the reaction Rh(acac)(cod)* → Rh(cyclo[CH2CH2CHCHCH2CHCHCH])(acac)* + H* on Rh(211) precovered with 11.2 B per nm², 1.78 nm² cell, acac: acetylacetonate, cod: 1,5-cyclooctadiene
functional: rev-vdW-DF2
remark: the barrier may be far too high, as the path may not begin at the reactant's lowest pose
C-H distance in the transition state (breaking bond): 1.36 Å
magnitude of the transition state's imaginary frequency (rigid slab): 532 cm-1
net Bader charge on the adsorbate in the transition state: -0.55 e
zero-point correction to the forward barrier: -0.18 eV

the reaction chd* → cyclo[CH2CHCHCHCHCH]* + H* on Ir(111) precovered with 2.9 CH2CHCH2 per nm², 1.03 nm² cell, chd: 1,3-cyclohexadiene
functional: rev-vdW-DF2
remark: the layer rearranges into a higher form than its reference, and a lower one may exist
C-H distance in the transition state (breaking bond): 1.51 Å
magnitude of the transition state's imaginary frequency (rigid slab): 741 cm-1
net Bader charge on the adsorbate in the transition state: -0.18 e
zero-point correction to the forward barrier: -0.13 eV